Computed values

formula  space group  case  theory  remark  result
aqueous cleavage of the Si-Si bond of SiF3-SiH2BH3⁻ (a cluster model of boron-doped silicon) by HF  -  3 further explicit waters, etchant at 1 mol/L  LC-ωPBE-D3(BJ)/SMD//B3LYP-D4  this method missed its lab check  Gibbs energy change ΔG for forming the prereaction complex from the separated reactants at 25 °C 29.1 kJ/mol; relative Gibbs energy of the post-reaction complex (25 °C, separated reactants as zero) -84.4 kJ/mol
fluorinated monoclinic ZrO2(-111) surface at a F coverage of 18.0 nm⁻²  -  reaction Zr* + TMEDA(g) → Zr(TMEDA)* (TMEDA = tetramethylethylenediamine) at a top Zr atom (originally bonded to 6 F; already out on the surface, 6.4 Å from its lattice site), reconstructed surface, 1.33 nm² cell  RPBE//r2SCAN+rVV10  not checked against measurements; the surface has many rebuilt forms, and lower ones may exist; the surface is metastable, as it has a lower form  reaction energy of the ligand uptake step 0.34 eV
H interstitial near SiO2 on both polar faces of Al0.25Ga0.75N  -  1.0 Å into amorphous SiO2 from interface 1 (metal-polar Al0.25Ga0.75N(0001)/SiO2), bonded to 1 O at charge +1 and to 1 Ga at charge -1  HISS  one site in one model; shallow levels aren't counted  stable charge state q at EF = EV (Al0.25Ga0.75N) 1 e; charge state with the lowest formation energy for EF at the CBM of Al0.25Ga0.75N -1 e
a-InGaO (In:Ga = 1:5)  -  O atom (bonded to 1 In and 2 Ga; 3.06 Å from the defect) at interstitial H (charge +1; as a hydroxyl; nearest metals Ga at 2.3 Å, Ga at 2.5 Å, Ga at 2.6 Å, Ga at 2.7 Å and Ga at 2.9 Å)  HSE06 on r2SCAN geometries  such values missed their lab check; a learned potential made the glass  ¹⁷O QCC (C_Q) 6.07 MHz
gas-phase electron-impact process TiCl4·THF + e⁻ → TiCl3·THF + Cl⁺ + 2 e⁻  -  thf: tetrahydrofuran  r2SCAN-D4//ωB97X-D3(BJ)  not checked against measurements  thermochemical onset at 0 K 16.53 eV
excess Tl atom in non-crystalline Al2O3  -  EF halfway between the valence and conduction band edges  r2SCAN+rVV10 on r2SCAN geometries  not checked against measurements; a learned potential made the glass  most stable charge state 1 e
reactant complex of the gas-phase protonolysis Pt(acac)2 + CH3CH(CH3)OH → Pt(CH3CH(CH3)O)(acac) + Hacac  -  singlet; Hacac: acetylacetone (enol), acac: acetylacetonate  r2SCAN-D4//ωB97X-D3(BJ)  not checked against measurements  enthalpy relative to the separated reactants at 298 K -32.8 kJ/mol
diamond (C)  -  substitutional Mo (Mo_C), most stable geometry for each charge state  DD-r2SCAN  -  principal value of the isotropic elastic dipole tensor, P, for q = 0 (positive = expansive) 41.9 eV
I atom adsorbed on the Al-terminated Ni2Al3(10-11) surface  -  -  optB88-vdW//rev-vdW-DF2  the same calculation in rev-vdW-DF2 missed its lab check on binding energies  ΔG_ads (harmonic approximation, 200 °C, 10 Pa) -2.39 eV; ΔG_ads (harmonic approximation, 300 °C, 10 Pa) -2.18 eV; ΔG_ads (harmonic approximation, 400 °C, 10 Pa) -1.98 eV
non-crystalline Ga2O3  -  O atom (bonded to 3 Ga; 3.10 Å from the defect) at an O vacancy (charge +2; the missing O was bonded to 3 Ga; nearest metals Ga at 2.0 Å, Ga at 2.2 Å, Ga at 2.6 Å, Ga at 3.1 Å and Ga at 3.4 Å)  r²SCAN  such values missed their lab check; a learned potential made the glass  ¹⁷O QCC (C_Q) 5.92 MHz; asymmetry ηQ of the quadrupole coupling tensor 0.35
amorphous In-Ga-Zn oxide (In:Ga:Zn = 10:1:1)  -  Ga atom (neighbours O at 1.80, 1.83 and 1.87 Å; H at 1.64 Å; nearest metal Zn at 3.12 Å; 1.64 Å from the defect) at an O vacancy holding one H (charge +1; as H on metal; the missing O was bonded to 3 In and 1 Ga; nearest metals Ga at 1.9 Å, In at 2.3 Å, In at 2.5 Å, In at 2.8 Å and In at 3.5 Å)  HSE06 on r2SCAN geometries  such values missed their lab check; a learned potential made the glass  ⁷¹Ga quadrupole coupling constant (C_Q) -9.0 MHz; asymmetry ηQ of the quadrupole coupling tensor 0.47
orthorhombic Ni2Si  Pnma  Co diffusion via vacancies, at a Ni lattice site with a paired Ni vacancy, cell axes ordered b < a < c, rich limits bounded by the pure elements or by spontaneously forming vacancies, no competing compounds included  r²SCAN  this method missed its lab check; diffusion in real samples may be far faster  activation energy of diffusion with equilibrium vacancies, Ni-rich 2.42 eV; activation energy of diffusion with equilibrium vacancies, Si-rich 1.63 eV